According to r2SCAN+rVV10//rev-vdW-DF2, CH3O* → HCHO* + H* on Ru(10-15) (remark: the same calculation in rev-vdW-DF2 missed its lab check) has an activation energy (Ea) relative to the adsorbed reactant state of 0.52 eV.
According to optB88-vdW//rev-vdW-DF2, the elementary step CH2C(O)CC(C)O* + * → CH2C(C)O* + CCO* on Mo(110) (remark: the same calculation in rev-vdW-DF2 missed its lab check) has an activation energy (Ea) relative to the adsorbed reactant state of 0.59 eV.
At the r2SCAN+rVV10//rev-vdW-DF2 level, CH3CHC* → CH2CHC* + H* on Ir(111) (remark: the same calculation in rev-vdW-DF2 missed its lab check) shows an activation energy (Ea) relative to the adsorbed reactant state of 0.74 eV.
According to RPBE//rev-vdW-DF2, the reaction CC(O)CHC(C)O* → CHC(C)O* + CCO* on Rh(211) precovered with 5.6 O per nm² (1.07 nm² cell) (remark: the layer rearranges into a higher form than its reference, and a lower one may exist; the search may have missed a lower arrangement of the layer) has an activation energy (Ea) relative to the adsorbed reactant state of 0.79 eV, a transition-state energy relative to the separately adsorbed products of 1.18 eV and an ETS(covered) − ETS(clean), both relative to the gas phase of 1.19 eV.
According to optB88-vdW//rev-vdW-DF2, the fragmentation of adsorbed SiH3CH2CHCH2 into CH2CHCH2 and SiH3 adspecies on Si-terminated CoSi2(111) (remark: the same calculation in rev-vdW-DF2 missed its lab check) has an activation energy (Ea) relative to the adsorbed reactant state of 1.19 eV and a saddle-point energy with respect to the gaseous reactant of 0.59 eV.
According to RPBE//rev-vdW-DF2, C2H6* → C2H5* + H* on Al/Ir-terminated IrAl(110) (remark: the reactant is unbound in this method, so this means little) has an activation energy (Ea) relative to the adsorbed reactant state of 0.88 eV.